Simulation summary

Within MACE-MPA-0 (machine-learned potential), ScSn$_3$Si$_4$ (space group Pm-3m, #221) (remark: without LO-TO splitting) is found to have a highest zone-center phonon frequency of 255 cm-1.